r2SCAN run on amorphous phase of In-Ga-Zn-O with 2:1:1 cation stoichiometry, O atom (bonded to 2 In and 2 Ga at 1.99 to 2.17 Å), pristine, quenched model 2 (remark: such values missed their lab check; a learned potential made the glass) finished: electric quadrupole coupling constant C_Q of the O-17 nucleus = 1.95 MHz, η (EFG) = 0.69
optB88-vdW//r²SCAN+rVV10 run on clean (0001) facet of Ru, reaction Ru(EtCp)(NC4H4) → Ru(EtCp)* + NC4H4* (Ru(EtCp)(NC4H4) = (ethylcyclopentadienyl)(pyrrolyl)ruthenium) at a full inhibitor layer of (dimethylamino)trimethylsilane (bound by SiMe3(NMe2) → SiC5H14N* + ½ H2; 1.9 per nm²), less one molecule per cell,, simulation cell cross-section 1.57 nm² (remark: not checked against measurements; from a constrained structure, not a true saddle) finished: saddle-point energy relative to the isolated reactants = -1.41 eV, E_a from the adsorbed state = 0.83 eV, change in transition-state energy due to the inhibitor (inhibited − uninhibited, most favorable site on each) = 1.73 eV
r2SCAN run on amorphous phase of In-Ga-Zn-O with 1:3:6 cation stoichiometry, Zn atom (bonded to 4 O; 3.15 Å from the defect) at interstitial H (charge -1; as H on metal; nearest metals Zn at 1.7 Å, In at 1.9 Å, Zn at 2.8 Å, Zn at 2.9 Å and Zn at 3.2 Å) (remark: such values missed their lab check; a learned potential made the glass; usually not the lowest form at this charge) finished: nuclear quadrupole coupling constant C_Q of ⁶⁷Zn = 27.2 MHz, η (EFG) = 0.30
PBEsol on r²SCAN+rVV10 geometries run on freestanding (001)-oriented Hf0.5Zr0.5O2 thin film 6 cation layers thick, cut from the ferroelectric orthorhombic Pca2_1 phase, polar axis c, Hf and Zr in alternate planes, 1×2 cell, with 2 × (OH⁻ added on the positive face and H⁺ added on the negative face), doped with 1 Si for Hf per 53 Å² cell, dopants in the outermost cation layer at the polarization's negative face (remark: not checked against measurements; includes a lasting rearrangement of the host; sensitive to the arrangement of H) finished: change in the vacuum level difference across the slab relative to the undoped slab (positively polarised face minus negatively polarised face) = -1.30 eV
r²SCAN ΔSCF on r²SCAN+rVV10 geometries run on bare amorphous Al2O3, C atom (in C2H6Al; bonded to 3 H and Al, and to Al of the surface) of reacted AlMe3 (split into C2H6Al (on Al and O) and CH3 (on Al)), coverage 0.90 per nm² (remark: its lab check passed, but had no case like this; one small patch, and a learned potential made the glass; other products may be lower) finished: C 1s XPS peak position on a binding-energy scale zeroed at the adsorbate-free surface's vacuum level and calibrated with one measured line = 290.60 eV
r2SCAN run on B solute at the Σ3 (112)[1-10] STGB in fcc Ir, Γ = 1/0.72 atoms/nm² (remark: only its sign was checked against measurements) finished: Rice-Wang strengthening energy per solute atom (positive = strengthening, negative = embrittling), solute in its most stable site on either fracture surface = -0.49 eV, W_sep(segregated) − W_sep(clean), solute at the lowest-energy site on either fracture surface = -0.11 J/m²
transition-state theory on r²SCAN+rVV10 run on amorphous Ta2O5 with 4.7 OH per nm², reaction [C4H9S]* + Ru(EtCp)2 → EtCp* + [C4H9S]Ru(EtCp) (Ru(EtCp)2 = bis(ethylcyclopentadienyl)ruthenium) at a full inhibitor layer of butanethiol (bound by BuSH + OH* → C4H9S* + H2O; 3.1 per nm²), 1.27 nm² cell, gas at 10 Pa (remark: not checked against measurements; from a constrained structure, not a true saddle; one patch of a glass that a learned potential made; the slab has a lower form; with estimated vibrations) finished: log10 of the first-order pre-exponential factor for reaction of the adsorbed species in s⁻¹ at 250 °C = 12.0, log10 of the first-order rate constant for reaction of the adsorbed species, in s⁻¹, at 250 °C = -16.9
r²SCAN+rVV10 run on uncovered (111) face of copper, Br atom (bonded to 3 Cu of the surface) of reacted BBr3 (split into BBr2 (on Cu) and Br (on Cu)), θ = 1.14 nm⁻² (remark: other products may be lower) finished: d_min(Br_ads–Cu_surf) = 2.49 Å, largest Br(adsorbate)–Cu(surface) bond distance = 2.54 Å, height h above the top non-H atom of the adsorbate-free slab = 2.1 Å
HSE06-D3(BJ)//r²SCAN+rVV10 run on hydroxylated monoclinic ZrO2(-111) facet bearing 4.5 bridging OH groups per square nanometer, reaction [C4H9S]* + Ru(tmm)(CO)3 → [C4H9S]Ru(tmm)(CO)2* + CO (Ru(tmm)(CO)3 = tricarbonyl(trimethylenemethane)ruthenium) at a full inhibitor layer of butanethiol (bound by BuSH + OH* → C4H9S* + H2O; 3.0 per nm²), less one molecule per cell,, simulation cell cross-section 1.33 nm² (remark: not checked against measurements) finished: adsorbed-product state energy with respect to the isolated reactants = -0.26 eV, overall reaction energy, separated reactants to separated products = -0.11 eV
HSE06 on r²SCAN geometries run on amorphous InGaZnO4 (a-InGaZnO4), O atom (bonded to 3 Ga; 2.84 Å from the defect) at interstitial H (charge -1; as H on metal; nearest metals In at 1.9 Å, In at 1.9 Å, Ga at 2.8 Å, Ga at 2.8 Å and Zn at 3.2 Å) (remark: such values missed their lab check; a learned potential made the glass; usually not the lowest form at this charge; includes a lasting rearrangement of the glass) finished: electric quadrupole coupling constant C_Q of the O-17 nucleus = 6.54 MHz
PBEsol ΔSCF on r²SCAN+rVV10 geometries run on AlN(0001) with 0.75 ML NH2 and 0.25 ML NH3 together capping every top Al atom, surface N atom (bonded to 3 H and Al; donating 2 H bonds to N, donating an H bond to O; 0.1 Å below the adsorbate-free surface's top heavy atom) beside reacted acetic acid (split into C2H3O2 (with no bond to the surface) and H (on N)), θ = 1.00 nm⁻² (remark: its lab check passed, but had no case like this; the slab has an unscreened polarization field; the slab's own field lowers the top's lines by roughly 0.55 eV against the substrate's; other products may be lower) finished: N 1s XPS peak position on a binding-energy scale zeroed at the adsorbate-free surface's vacuum level and calibrated with one measured line = 402.90 eV, N 1s relative binding energy (substrate line set to zero) = 2.05 eV
harmonic transition-state theory on rev-vdW-DF2 run on the reaction Ta(CO)* → Ta* + CO* on Si-terminated TaSi2(10-12) (remark: this method missed its lab check on barriers; the surface itself rearranges) finished: log10 of the rate constant of the forward reaction in s⁻¹ at 200 °C = 0.0, log10 of the rate constant of the forward reaction in s⁻¹ at 300 °C = 2.5, log10 of the rate constant of the forward reaction in s⁻¹ at 400 °C = 4.1
r2SCAN run on (Li, P)-codoped w-GaN with Li on 12.5% and P on 12.5% of cation sites, no applied stress, one SQS realization with cell contents Ga36Li6P6N48 (remark: not checked against measurements) finished: longitudinal acoustic velocity along c (open circuit) = 7.53 km s⁻¹
rev-vdW-DF2 run on C2(ads) → 2 C(ads) on W(110) (remark: this method missed its lab check) finished: activation energy from the adsorbed reactant = 1.89 eV
rev-vdW-DF2 on r²SCAN+rVV10 geometries run on borosilicate glass with an atomic ratio B:Si = 4:15 (modeled as Si30B8O72), reaction B-O + NH3 → B-NH2 + H-O of one molecule with one B-O bond, minimum from a search over such bonds (remark: the same calculation in r2SCAN+rVV10 missed its lab check on reaction energies; the glass is a bond-switching model) finished: reaction energy ΔE referenced to the isolated molecule and the bare glass, negative if favorable = -0.65 eV
r²SCAN with HSE06 band edges run on tetragonal lead(II) titanate, C dopant on an O site (CO), Wyckoff position 2c, coordinated by 2 Ti at an average distance of 1.97 Å, most favourable growth conditions, Δμ_C = 0 eV and Δμ_O = -2.69 eV relative to the elemental phases (remark: not checked against measurements) finished: defect formation energy of the -2 charge state for E_F at the valence band edge = 8.19 eV
HSE06 run on bixbyite diindium trioxide, Cu dopant on an In site (CuIn), at the In site with 6 O neighbors (average distance 2.18 Å), spin moment 3 μB in the +1 charge state and 2 μB in the 0 charge state (remark: the spin is unsure) finished: ΔQ (+1/0) = 2.85 amu^½ Å, maximum atomic displacement between charge states +1 and 0 = 0.22 Å
r²SCAN with HSE06 band edges run on wurtzite gallium mononitride (P63mc, no. 186), interstitial Cu (Cu_i), Δμ_i = 0 for all elements, relative to the elemental phases (remark: a lower state may be missing; not checked against measurements) finished: E_form (E_F at midgap) = 4.03 eV, lowest-formation-energy charge state at midgap = 1 e
RPBE-D3//r²SCAN+rVV10 run on HF on 1 ML H-capped 4H-SiC(0001) (one H atop each top Si), molecular adsorption, coverage 1.02 nm⁻² (remark: not checked against measurements) finished: ΔE_ads (negative means binding) = -0.11 eV
r²SCAN+rVV10 run on antipolar o-Hf0.5Zr0.5O2 (Pbca) with 6.25% Sc cation substitution compensated by 1.56% vacancies on the O sublattice, on a (111) polar-phase template at +2% epitaxial strain, in its own energetically favored orientation, one Hf15Zr15Sc2O63 quasirandom configuration finished: average Bader charge of Sc = 2.12 e, average Bader charge of Hf = 2.73 e, average Bader charge of Zr = 2.69 e, average Bader charge of O = -1.36 e
a mean-field microkinetic model on r²SCAN+rVV10//rev-vdW-DF2 (worse than guessing on published processes) run on thermal ALD of TiAl on Al-terminated γ-TiAl(110) from Ti(N(CH3)2)4, then AlH(CH3)2, doses: 10 Pa for 2 s then 100 Pa for 10 s, with 5 s purges (remark: this model missed its lab check; the model has no sink for the precursor's carbon, so any that stays limits growth; some by-products' volatility is assumed; saturation is unsure, as dense layers rebuild the surface; the slab's lower magnetic state isn't used; no growth of TiAl, with solid AlN favoured; that may be false, as this functional puts deposition too far uphill) finished: net Al deposition per ALD cycle at 200 °C = 0.26 atoms/nm², net Ti deposition per ALD cycle at 200 °C = 0.086 atoms/nm²
RPBE on r²SCAN geometries run on tungsten monocarbide (P-6m2, no. 187), Cu diffusion by exchange with a vacancy, on the C sublattice, in a pair with one C vacancy (remark: the same calculation in r2SCAN missed its lab check) finished: activation energy of diffusion at a fixed vacancy concentration = 2.17 eV
HISS run on V_C near the 4H-SiC/SiO2 interface, SiO2 on both polar faces, 1.3 Å from the SiO2/4H-SiC(0001) interface (Si face, interface 1), on the SiC side, site bonded to 4 Si (remark: one site in one model; includes a wider rearrangement of the stack; the same calculation in HSE06 missed its lab check) finished: effective correlation energy U (negative for negative-U behavior), charge state -1 = -0.34 eV
ωB97X-D3(BJ) run on transition state for formation of Mo(SiH3)F4 and SiH3F from MoF5 and Si2H6 by homogeneous vapor-phase silylation, on the doublet potential energy surface finished: Si···F separation in the nascent bond = 1.64 Å, Mayer bond order of the incipient Si···F bond = 0.91
ωB97M-V/SMD//B3LYP-D4 with no outer waters run on [Zr(OH)3(H2O)3]+ in aqueous media, singlet state, distorted octahedral geometry finished: ε_HOMO = -11.083 eV, LUMO level (possibly a diffuse orbital) = 0.420 eV, continuum-model energy of solvation = -427.2 kJ mol⁻¹, μ about the COM = 17.34 D
r2SCAN run on amorphous phase of In-Ga-Zn-O with 3:1:2 cation stoichiometry, O atom (bonded to 2 In and 2 Zn; to 2 In and 1 Zn without the defect; 3.44 Å from the defect) at interstitial H (charge -1; as a hydroxyl; nearest metals In at 2.4 Å, In at 2.5 Å, Ga at 2.6 Å, Zn at 2.7 Å and Zn at 2.8 Å) (remark: such values missed their lab check; a learned potential made the glass; metals trap two of the electrons, and in HSE06 such forms are almost never as stable as charge +1) finished: electric quadrupole coupling constant C_Q of the O-17 nucleus = 2.70 MHz, η (EFG) = 0.67
a collision-limit estimate on ωB97M-V//PBE0-D3(BJ) run on gas-phase reaction [LaBr3]2 → 2 LaBr3 (remark: not checked against measurements) finished: log10(k∞,max/s⁻¹) at 200 °C = -3.3, log10(k∞,max/s⁻¹) at 300 °C = 0.6, log10(k∞,max/s⁻¹) at 400 °C = 3.3
PBEsol on r²SCAN geometries run on monoclinic HfO2(010) film with W(110) top and bottom electrodes and 5.6 × 10¹⁴ cm⁻² of extra oxygen, interstitial O (1.5 Å into the monoclinic HfO2(010) from the electrode's outer plane; nearest its centre are O at 0.0 Å, Hf at 2.0 Å and W at 2.0 Å) in a stack (remark: atoms' shifts narrowly missed their lab check; one small model of the interface) finished: defect-induced Hf 4f BE shift in the initial-state approximation (one atom, 2.0 Å from the defect center) = -0.17 eV, defect-induced W 4f BE shift in the initial-state approximation (one atom, 2.0 Å from the defect center) = 0.33 eV, defect-induced W 4f BE shift in the initial-state approximation (one atom, 2.1 Å from the defect center) = 0.39 eV, defect-induced O 1s BE shift in the initial-state approximation (one atom, 2.4 Å from the defect center) = -0.14 eV, initial-state O 1s BE shift due to the defect for the atom with the lower of 2 distinct values 2.6 Å from its center = -0.03 eV, defect-induced initial-state O 1s binding-energy shift for one atom 2.6 Å from the defect center (higher-valued of 2 site types at that distance) = 0.17 eV
B2GP-PLYP-D3(BJ)//ωB97X-D3(BJ) run on gas-phase ion-pair formation e⁻ + SiCpMe → SiMe⁺ + Cp⁻ + e⁻ (remark: not checked against measurements) finished: thermochemical threshold at 0 K = 8.18 eV
rev-vdW-DF2 run on SiI4 adsorbed on Si-terminated ZrSi2(021) (axes c < a < b) (remark: some starts fell apart, so it may be short-lived) finished: adsorption zero-point energy difference, adsorbed minus free state = 0 eV, net Bader charge of the adsorbate = -0.61 e, Δφ on adsorption at 0.92 nm² per adsorbate = 0.18 eV, highest-frequency harmonic mode of the adsorbate = 310 1/cm
r²SCAN+rVV10//rev-vdW-DF2 run on Ta3Si (P42/n) (remark: not checked against measurements) finished: free energy of formation at 200 °C from harmonic phonons = -0.468 eV per atom, free energy of formation at 300 °C from harmonic phonons = -0.463 eV per atom, free energy of formation at 400 °C from harmonic phonons = -0.459 eV per atom
HSE06 ΔSCF on r²SCAN geometries run on diamond cubic elemental silicon, Sb–Te complex (SbSi–TeSi), charge +1, atom: Te with 6 Si at 2.54 to 3.20 Å and 1 Sb at 3.27 Å, part of the defect (remark: such values missed their lab check, which had only other elements; one k-point can split like atoms by about 0.3 eV) finished: Te 3d XPS chemical shift vs. Te on the Si site (q = +2) = -1.37 eV